1. hexagonal Ca3Zr2Bi3 (P6_3/mcm, No. 193): r²SCAN+rVV10 largest atomic moment 0.44 μB, magnetisation 0.00 T, size of the spin polarisation at Fermi level 0.00 %, lead of parallel spins over the best other order -32 meV per magnetic atom